Simulation summary

crystal & symmetry & functional & d_min(W–any atom) [Å] \\
\hline
WAs2 & C2/m & DFT (r2SCAN) & 2.584 \\